* the aqueous cleavage of the Ga-As bond of GaCl2(H2O)-AsH2 (a cluster model of GaAs) by acid hydrolysis with H3O⁺, 3 further explicit waters, etchant at 1 mol/L, hydrolysis: LC-ωPBE-D3(BJ)/SMD//B3LYP-D4 (remark: this method missed its lab check; includes the metal's uptake of water; the metal may hold too few waters) free energy of the intermediate with respect to the isolated reactants at 25 °C (bond unbroken, no new group on the metal center except water) 22.2 kJ/mol